We ran GLLB-SC on hexagonal zinc monosulfide ((0001) biaxial strain, ε = +3%) and found that its calculated E_g is 3.6 eV. Measurements on unstrained ZnS (2H, P63mc) find a band gap of 3.91 eV (2 K, gap at Gamma).